[PBEsol+D3(BJ)] C20H28Br2O4 (P2_1/c) (remark: doubtful: it includes the strain energy of another functional's geometry): formation energy from the elements = -0.25 eV atom⁻¹
[DD-RSH-CAM] Pb2Al2O5 (Immm): calculated bandgap = 4.25 eV
[r2SCAN meta-GGA] CoPtPd2 (I-4m2), on the lattice of CoPtNi2: net magnetic moment μ = 0.72 μB/atom
[WC] RhRu7 (Fm-3m): density of states within about 0.2 eV of the Fermi energy = 0.997 states/eV per atom
[DFT (PBEsol)] Zr8SiC3 (R-3m): formation energy from the elements = -0.55 eV atom⁻¹
[DFT (PBEsol)] Y2AuMg (Fm-3m), in the unit cell of Y2AuZn: elastic tensor component C44 = 46.20 GPa, νH = 0.345, polycrystalline longitudinal elastic wave velocity vl = 4.203 km/s, speed of sound (shear waves, polycrystal) = 2.047 km/s, Debye temperature ΘD from the average sound velocity = 243.8 K
[PET-OMat-S (machine-learned potential)] TiRhPtCu (Pmmm): mean atomic volume = 14.1 Å³ per atom
[DFT (PBEsol)] Cu3Ga3SiSe8 (P-4): calculated bandgap = 0.78 eV